First-principles data

When CV2 [P-3m1, No. 164] is calculated with HSE12, the density of states within about 0.2 eV of the Fermi level is 0.294 states/eV per atom.

We ran PBEsol on aluminum vanadate (AlVO4) [F-43m, No. 216] and found that its bulk modulus is 100 GPa.

When ZrRuIrAl [F-43m, No. 216] is calculated with M11, the calculated band gap is 4.5 eV.

When Mg3ZnO4 [Cmmm, No. 65] (at 2 GPa) is calculated with r2SCAN, the lattice constant a is 5.937 Å, the lattice constant b is 8.399 Å, the lattice constant c is 2.973 Å, the density is 4.531 g/cm³, the mean distance to the nearest neighbour is 2.088 Å and the shortest distance from O to its first shell of neighbours is 2.075 Å.

We ran LDA on Sn2TiS3Se3 [P3m1, No. 156] (at 1 GPa) and found that its volume is 22 Å³ per atom.

We ran PBEsol on In4AlP5 [I-4m2, No. 119] and found that its formation energy is -0.3 eV per atom.

When LiAgGa2S4 [I-4, No. 82] is calculated with PBEsol, the formation energy is -0.8 eV per atom.

When Lu2Se3 [R-3c] is calculated with PBEsol (remark: without LO-TO splitting), the highest zone-center phonon is 200 cm⁻¹.

We ran r2SCAN on Mg2Cd3Se2Te3 [Imm2] (at 4 GPa) and found that its longest distance from Mg to its first shell of neighbours is 2.710 Å and its change in volume is -7.537 %.

When W3SnS7Se [P3m1, No. 156] is calculated with r2SCAN+D3(BJ), the density of states within about 0.4 eV of the Fermi level is 0.048 states/eV per atom.

We ran r2SCAN+rVV10 on Ta10VMo [C2/m] and found that its volume is 17 Å³ per atom.

When WSi [P4/nmm] (+1% uniaxial strain along [100]) is calculated with LDA, the volume is 14 Å³ per atom.

When Lu2ScBiO6 [R3, No. 146] is calculated with HSE06, the electron effective mass is 1.65 electron masses.

We ran r2SCAN-L on Hf3TeSe8 [R-3m] and found that its hole mass (harmonic mean over directions) is 0.710 m_e.

When Sr2CaAl [P4mm] is calculated with PBEsol+D3(BJ), the density of states within about 0.2 eV of the Fermi level is 1.049 states/eV per atom and the mean Fermi velocity is 2.958 10⁵ m/s.

We ran LDA on NaHTe [P2_1/m, No. 11] and found that its volume is 22 Å³ per atom.

We ran DD-RSH-CAM on ScAl5N6 [P-4m2, No. 115] and found that its calculated smallest direct gap is 4.750 eV.

When V3Al [Pm-3n, No. 223] (+1.5% uniaxial strain along [110]) is calculated with r2SCAN, the magnetic moment is 0.0 μB per atom.

When OsAs4 [C222_1, No. 20] is calculated with PBEsol (remark: doubtful), the mean electronic relative permittivity is 25.18 and the long-wavelength refractive index (mean over directions) is 5.018.

When MgSn2O5 [Cmcm, No. 63] is calculated with PBEsol, the volume is 13 Å³ per atom.

When YMoN3 [Pmc2_1, No. 26] is calculated with PBEsol, the static dielectric constant is 28.

We ran PBEsol on LiIrSe2 [P-3m1] (on the lattice of LiIrS2) (remark: without LO-TO splitting) and found that its highest zone-center phonon is 403 cm⁻¹.

When Ti2CuAg3 [P-6m2, No. 187] (-1.5% biaxial strain in the (11-20) plane) is calculated with TM, the volume is 15 Å³ per atom.

When In2AlAs3 [P-3m1, No. 164] is calculated with PET-MAD-S 1.6 (machine-learned potential), the lowest optical phonon at the zone centre (negative if imaginary) is 52.69 cm⁻¹.